- amorphous InGaZnO4 with a low mass density of 5.53 g cm⁻³, In atom (bonded to 5 O; 3.36 Å from the defect) at interstitial H (charge -1; as a hydroxyl; nearest metals Zn at 2.4 Å, Zn at 2.6 Å, In at 2.8 Å, Zn at 3.2 Å and In at 3.3 Å): HSE06 on r2SCAN geometries (remark: such values missed their lab check, which had only other elements; a learned potential made the glass; metals trap two of the electrons, and in HSE06 such forms are almost never as stable as charge +1) quadrupole coupling C_Q of ¹¹⁵In 378 MHz
- amorphous mixed oxide of indium, gallium and zinc in the atomic proportions 1:2:1, In atom (bonded to 5 O; 2.63 Å from the defect) at an O vacancy (charge 0; the missing O was bonded to 3 In; nearest metals In at 1.8 Å, In at 2.0 Å, In at 2.6 Å, Ga at 3.4 Å and Ga at 4.0 Å): r²SCAN (remark: such values missed their lab check, which had only other elements; a learned potential made the glass; includes a lasting rearrangement of the glass) quadrupole coupling C_Q of ¹¹⁵In -282 MHz, field-gradient asymmetry η 0.87
- amorphous mixed oxide of indium, gallium and zinc in the atomic proportions 3:1:2, In atom (neighbours O at 2.04, 2.10, 2.12 and 2.23 Å; H at 1.77 Å; nearest metal Zn at 2.99 Å; 1.77 Å from the defect) at an O vacancy holding one H (charge +1; as H on metal; the missing O was bonded to 4 In; nearest metals In at 2.0 Å, In at 2.3 Å, In at 2.4 Å, In at 2.4 Å and In at 3.4 Å): HSE06 on r2SCAN geometries (remark: such values missed their lab check, which had only other elements; a learned potential made the glass; the structure isn't a minimum in HSE06; includes a lasting rearrangement of the glass) quadrupole coupling C_Q of ¹¹⁵In -264 MHz, field-gradient asymmetry η 0.72
- amorphous In-Ga-Zn oxide (In:Ga:Zn = 10:1:1), In atom (bonded to 6 O; 2.60 Å from the defect) at interstitial H (charge +1; as a hydroxyl; nearest metals In at 2.6 Å, In at 2.6 Å, Ga at 2.7 Å, In at 3.1 Å and Zn at 3.2 Å): HSE06 on r2SCAN geometries (remark: such values missed their lab check, which had only other elements; a learned potential made the glass) quadrupole coupling C_Q of ¹¹⁵In 152 MHz
- a-InGaO (In:Ga = 1:2), In atom (bonded to 5 O at 2.03 to 2.29 Å), sample 1, generated by quenching, no defect introduced: LAK on r2SCAN geometries (remark: such values missed their lab check, which had only other elements; a learned potential made the glass) quadrupole coupling C_Q of ¹¹⁵In 352 MHz
- amorphous mixed oxide of indium, gallium and zinc in the atomic proportions 2:2:1, In atom (bonded to 5 O and 1 H; to 5 O without the defect; 1.83 Å from the defect) at interstitial H (charge -1; as H on metal; nearest metals Zn at 1.8 Å, In at 1.8 Å, Ga at 2.5 Å, Ga at 3.1 Å and In at 3.2 Å): r²SCAN (remark: such values missed their lab check, which had only other elements; a learned potential made the glass; usually not the lowest form at this charge) quadrupole coupling C_Q of ¹¹⁵In 235 MHz, field-gradient asymmetry η 0.12
- amorphous In-Zn oxide (In:Zn = 5:1), In atom (bonded to 6 O; 2.69 Å from the defect) at an O vacancy holding one H (charge +1; as H on metal; the missing O was bonded to 4 In; nearest metals In at 2.2 Å, In at 2.3 Å, In at 2.5 Å, In at 2.7 Å and Zn at 2.9 Å): HSE06 on r2SCAN geometries (remark: such values missed their lab check, which had only other elements; a learned potential made the glass; the sign means little, as η is near 1) quadrupole coupling C_Q of ¹¹⁵In 129 MHz
- am-In2O3, In atom (bonded to 5 O; to 4 O without the defect; 3.29 Å from the defect) at interstitial H (charge +1; as a hydroxyl; nearest metals In at 2.6 Å, In at 2.8 Å, In at 2.9 Å, In at 3.2 Å and In at 3.3 Å): LAK on r2SCAN geometries (remark: such values missed their lab check, which had only other elements; a learned potential made the glass; the sign means little, as η is near 1) quadrupole coupling C_Q of ¹¹⁵In 170 MHz
- a-InGaO (In:Ga = 3:1), In atom (with a share of the trapped electrons; neighbours O at 2.11, 2.12, 2.17 and 2.19 Å; nearest metal Ga at 2.91 Å; 2.16 Å from the defect) at an O vacancy (charge 0; the missing O was bonded to 2 In and 1 Ga; nearest metals Ga at 1.6 Å, In at 2.2 Å, In at 2.6 Å, Ga at 3.0 Å and In at 3.6 Å): r²SCAN (remark: such values missed their lab check, which had only other elements; a learned potential made the glass) quadrupole coupling C_Q of ¹¹⁵In -154 MHz, field-gradient asymmetry η 0.70
- a-InGaO (In:Ga = 2:1), In atom (neighbours O at 2.07, 2.13, 2.19, 2.20 and 2.25 Å; H at 1.85 Å; nearest metal In at 3.13 Å; 1.85 Å from the defect) at interstitial H (charge -1; as H on metal; nearest metals In at 1.9 Å, Ga at 2.4 Å, In at 2.6 Å, Ga at 2.9 Å and In at 3.0 Å): r²SCAN (remark: such values missed their lab check, which had only other elements; a learned potential made the glass; usually not the lowest form at this charge) quadrupole coupling C_Q of ¹¹⁵In -121 MHz, field-gradient asymmetry η 0.53
- amorphous mixed oxide of indium, gallium and zinc in the atomic proportions 4:1:1, In atom (bonded to 6 O; 3.89 Å from the defect) at interstitial H (charge -1; as a hydroxyl; nearest metals Zn at 2.5 Å, In at 2.8 Å, In at 2.8 Å, Ga at 3.0 Å and Ga at 3.1 Å): HSE06 on r2SCAN geometries (remark: such values missed their lab check, which had only other elements; a learned potential made the glass; it may ionize in a larger cell; metals trap two of the electrons, and in HSE06 such forms are almost never as stable as charge +1) quadrupole coupling C_Q of ¹¹⁵In 174 MHz
- amorphous In-Ga oxide (In:Ga = 1:1), In atom (bonded to 6 O at 2.07 to 2.52 Å), defect-free, quenched sample 2: r2SCAN with semicore states (remark: such values missed their lab check, which had only other elements; a learned potential made the glass) quadrupole coupling C_Q of ¹¹⁵In 167 MHz
- amorphous In-Zn oxide (In:Zn = 1:1), In atom (neighbours O at 2.14, 2.17, 2.25, 2.32 and 2.41 Å; H at 1.81 Å; nearest metal Zn at 3.06 Å; 1.81 Å from the defect) at an O vacancy holding two H (charge 0; as two H on metals; the missing O was bonded to 4 In; nearest metals In at 2.1 Å, In at 2.2 Å, In at 2.2 Å, In at 2.3 Å and Zn at 3.5 Å): LAK on r2SCAN geometries (remark: such values missed their lab check, which had only other elements; a learned potential made the glass) quadrupole coupling C_Q of ¹¹⁵In -303 MHz, field-gradient asymmetry η 0.47